Calculations on tetragonal HgZn₂STe₂ in #119 with PBEsol yield a highest zone-center phonon frequency of the computed cell of 250.9 cm-1.
Calculations on LiLuSiCO6 in R3 with r2SCAN+D3(BJ)-ATM yield a highest zone-center phonon frequency of the computed cell of 1387 cm-1.
Calculations on monoclinic Ba₈SiGe₃O₁₆ in #6 with rigid-ion Morse (force field) yield a highest zone-center phonon frequency of the computed cell of 900.1 cm-1 and an energy of mixing ΔE_mix (reference states: Ba₂SiO₄ and Ba₂GeO₄, both in space group Pnma) of 1.578 meV per atom.
Calculations on triclinic Ge₄As₃PSe₄ in #1 with rVV10 yield a highest zone-center phonon frequency of the computed cell of 310.2 cm-1 and an energy of mixing ΔE_mix (reference states: GeAsSe and GePSe, both in space group C2/m) of 3.167 meV per atom.
With r2SCAN, we obtain for monoclinic SiGe₃O₈ in #3 a highest zone-center phonon frequency of the computed cell of 848.4 cm-1 and an energy of mixing ΔE_mix (reference states: GeO₂ and SiO₂, both in space group Pbcn) of 11.96 meV per atom.
Calculations on trigonal RbCdSbBr₆ in #149 with PBEsol yield a highest zone-center phonon frequency of the computed cell of 177.4 cm-1.
With PBEsol, we obtain for monoclinic lanthanum tantalate in #15 a highest zone-center phonon frequency of the computed cell of 784.5 cm-1.
With r2SCAN, we obtain for orthorhombic Cs₂Li₂MgZnS₄ in #21 a highest zone-center phonon frequency of the computed cell of 454.8 cm-1 and an energy of mixing ΔE_mix (reference states: CsLiMgS₂ and CsLiZnS₂, both in space group I4̄m2) of 2.714 meV per atom.
Calculations on triclinic K₂I₂BrCl in #1 with HSE06 yield a highest zone-center phonon frequency of the computed cell of 197.5 cm-1.
With LDA, we obtain for hexagonal BaCaSbH in #187 a highest zone-center phonon frequency of the computed cell of 896.9 cm-1.
With PET-OMat-S (machine-learned potential), we obtain for tetragonal NaAgCl₂ in #115 a highest zone-center phonon frequency of the computed cell of 204.1 cm-1.
With r2SCAN+rVV10, we obtain for monoclinic tin sesquisulfide in #12 a highest zone-center phonon frequency of the computed cell of 337.6 cm-1.
Calculations on monoclinic Hf₂ZrSe₆ in #8 with r2SCAN yield a highest zone-center phonon frequency of the computed cell of 259.3 cm-1.
Calculations on tetragonal Cu₂InBS₄ in #82 with PBEsol yield a highest zone-center phonon frequency of the computed cell of 595.1 cm-1 and an energy of mixing ΔE_mix (reference states: CuInS₂ and CuBS₂, both in space group I4̄2d) of 27.18 meV per atom.
With PBEsol, we obtain for c-boron arsenide a highest zone-center phonon frequency of the computed cell of 690.2 cm-1.
With r2SCAN, we obtain for rhombohedral nickel oxide in #166 (-0.75% [112̄0] uniaxial strain) a highest zone-center phonon frequency of the computed cell of 521.5 cm-1, a max. atomic spin moment ms of 1.591 μ_B, a strain-induced change in total energy of 0.385 meV per atom and an axial stress under uniaxial loading (tensile positive) of -1.823 GPa. In experiments on unstrained NiO (rhombohedral, R-3m), the ordered moment is 2 μB (for Ni, neutron diffraction).
Calculations on monoclinic RbTl₂CO₃F in #11 with HSE06 yield a highest zone-center phonon frequency of the computed cell of 1465 cm-1.
Calculations on monoclinic CuScBiCrO₆ in #8 with PBEsol (remark: doubtful) yield a highest zone-center phonon frequency of the computed cell of 623.6 cm-1.
With HSE06+D3, we obtain for rhombohedral MgAsSe₃ in #148 a highest zone-center phonon frequency of the computed cell of 321.6 cm-1.
With r2SCAN, we obtain for monoclinic Cs₂KAu₃Br₆ in #12 a highest zone-center phonon frequency of the computed cell of 246.6 cm-1 and an energy of mixing ΔE_mix (reference states: KAuBr₂ and CsAuBr₂, both in space group R3̄m) of 1.557 meV per atom.
Calculations on orthorhombic La₂AgPt₅Al₄ in #65 with HSE06 yield a highest zone-center phonon frequency of the computed cell of 394.6 cm-1 and an energy of mixing ΔE_mix (reference states: LaAg₃Al₂ and LaPt₃Al₂, both in space group P6/mmm) of 12.10 meV per atom.
With PET-OMat-S (machine-learned potential), we obtain for tetragonal MoV₂ in #141 a highest zone-center phonon frequency of the computed cell of 437.7 cm-1.
Calculations on NaCl in P63/mmc with PBEsol yield a highest zone-center phonon frequency of the computed cell of 203.6 cm-1.
With r2SCAN, we obtain for monoclinic Al₂Si₂SO₅ in #8 a highest zone-center phonon frequency of the computed cell of 897.2 cm-1 and an energy of mixing ΔE_mix (reference states: AlSiO₃ and AlSiS₃, both in space group P3̄1m) of 75.47 meV per atom.